DFT results

| crystal | space group | case | theory | calculated smallest direct gap [eV] |
|---|---|---|---|---|
| LaAlF6 | Fm-3m | -1% uniaxial strain along [110] | r2SCAN meta-GGA | 7.255 |
| C₉H₈INO₂S | P1̄ | P = 3 GPa | r²SCAN50+SOC | 5.944 |
| C12H8O2S | C2/c | at 1 GPa | SCC-DFTB+LJ (tight binding) | 3.531 |
| corundum-type Ta₂Mg₄O₉ | P3̄c1 | biaxially strained by +2% in the (112̄0) plane | DFT (PBEsol) | 4.235 |
| lead disulfide | P6₃mc | - | HSE06 hybrid DFT | 0.999 |
| beta-krypton(II) fluoride | - | - | TASK | 3.934 |
| TeAsBr | C2/m | on the lattice of TeAsI | GW (G0W0 from PBE) | 1.564 |
| carbon bisulfide | C2/c | - | DD-r²SCANH | 4.969 |
| CaB₂O₃F₂ | P31m | in the SrB₂O₃F₂ lattice | DD-RSH-CAM | 10.87 |
| C₁₈H₁₀F₂N₂ | P2₁/c | - | HSE06+D3 | 2.945 |
| Au₂SrGeS₂Se₂ | P2₁2₁2 | - | M06-2X | 4.182 |
| Si4H8N2S2 | C2/c | - | evGW0@PBEsol | 5.490 |